PbSnSe2 in P1, neutral Sn vacancy (site 1 of 3), 24-atom cell, from the pure elements; PET-OMAD-S (machine-learned potential); formation energy: 1.0 eV
ZrTiC2 in R-3m, neutral Ti vacancy, 28-atom cell, from the pure elements; PET-OMAD-S (machine-learned potential); formation energy: 9.4 eV
Li4CaMgSi2 in R3m, neutral Mg vacancy, 32-atom cell, from the pure elements; PBEsol; formation energy: 0.2 eV
Ga3AlN4 in No. 8; PBE; lattice constant a: 11.77 Å; lattice constant b: 3.196 Å; lattice constant c: 5.532 Å; density: 5.284 g/cm³; mean distance to the nearest neighbour: 1.936 Å; β of the conventional cell: 118.0 °
α-Fe, (111) facet, d_slab = 10.5 Å; PBEsol; density of states within about 0.2 eV of the Fermi level: 1.168 states/eV per atom; spin polarisation near the Fermi level: 21.80 %; largest spin moment on one atom: 2.736 μB
Co6Cu in No. 166; SevenNet-l3i5 (machine-learned potential) (remark: without LO-TO splitting); highest zone-center phonon: 282 cm⁻¹
Al5P3As2 in No. 160, (11-20) facet, d_slab = 7.9 Å; HSE06; ionization energy: 6.1 eV
PdPtNi2Ge2Si2 in Pm; revTPSS; density of states within about 0.4 eV of the Fermi level: 0.287 states/eV per atom
GeSi11 in No. 8, neutral antisite Ge on the Si sublattice (Ge_Si) (site 7 of 11), 36-atom host supercell; HSE06@PBE; calculated widest gap near the Fermi level: 1.160 eV; calculated gap between filled and empty levels: 1.160 eV
AsI3 in No. 162, freestanding sheet, 3 layers thick; LDA; ionization energy: 6.2 eV
W, (111) facet, d_slab = 6.4 Å; PBE (remark: doubtful: it includes the strain energy of another functional's geometry); surface energy: 3.7 J/m²; vs expt.: W (Im-3m): mean surface energy 2.8 J/m² (crystal-vapor)
Be2Zn3S2Te3 in No. 8; PBE; electron effective mass: 0.17 electron masses
RuIr3O8 in No. 65, Nb substituting for Ir (Nb_Ir) (site 1 of 2), 1 out of 6; r2SCAN; lattice constant a: 6.452 Å; lattice constant b: 6.409 Å; lattice constant c: 6.294 Å; mean distance from the doped site to its 6 nearest neighbours: 1.982 Å; change in volume per atom: 1.571 %
HfSnSi2O8 in No. 119, Bi substituting for Sn (Bi_Sn), 1 out of 4; PBE; lattice constant a: 6.672 Å; lattice constant c: 6.079 Å; mean distance from the doped site to its 8 nearest neighbours: 2.323 Å; change in volume per atom: 1.967 %
Hf3Zr2S10 in No. 12, freestanding sheet, 1-layer-thick film; r2SCAN+D3(BJ); electron affinity: 5.2 eV
corundum-type Ti2O3 in R-3c, (0001) surface, 7.0 Å film; PBEsol; work function: 3.1 eV; vs expt.: Ti2O3 (R-3c): work function 3.9 eV (single crystal, (10-12) face, UHV cleaved)